First-principles data

ordered BaSe0.25Te0.75 in Pmmm | BLYP | hole mass (harmonic mean over directions) 0.456 m_e
CsMg2Cd2Bi3 in P4mm | AK13 | hole mass (harmonic mean over directions) 0.411 m_e
CaZnO2 in Pnma | r²SCAN (remark: doubtful) | hole mass (harmonic mean over directions) 1.337 m_e
HfGe4SiN8 in R3m | PBEsol | hole mass (harmonic mean over directions) 0.948 m_e | shear modulus (Hill average) 141.1 GPa | Young's modulus (Hill average) 349.4 GPa | elastic constant C11 444.6 GPa | elastic constant C12 132.3 GPa
Cu2MnSiSe4 in Fmm2 | PBEsol | hole mass (harmonic mean over directions) 0.310 m_e | largest spin moment on one atom 4.147 μB
LiScC in F-43m | LDA | hole mass (harmonic mean over directions) 0.942 m_e
RbLiMgS2 in I-4m2 | LAK | hole mass (harmonic mean over directions) 1.395 m_e
Ba4CdTe5 in I4/mmm | r²SCAN | hole mass (harmonic mean over directions) 0.651 m_e
Na2ThCl6 in P-31m | HSE06+D3(BJ) | hole mass (harmonic mean over directions) 1.415 m_e | shear modulus (Hill average) 7.37 GPa | Young's modulus (Hill average) 18.94 GPa | elastic constant C11 33.01 GPa | elastic constant C12 11.30 GPa | elastic constant C13 6.82 GPa
BTaO4 in F-43m | AM05 (remark: doubtful) | hole mass (harmonic mean over directions) 1.881 m_e
KTl2InBr4 in P2/m | PBEsol (remark: doubtful) | hole mass (harmonic mean over directions) 0.302 m_e
Ga2Se2S in Cm | PBEsol (remark: doubtful) | hole mass (harmonic mean over directions) 0.760 m_e